Calculated properties

Crystal, Space group, Case, Method, Mean distance to the nearest neighbour [Å], Distance between the film's outermost nuclei [Å], Shortest distance between two atoms [Å]
MgY2, Cmcm, "(001) surface, 13.5 Å film", DFT (r2SCAN), 3.285, 11.04, 3.240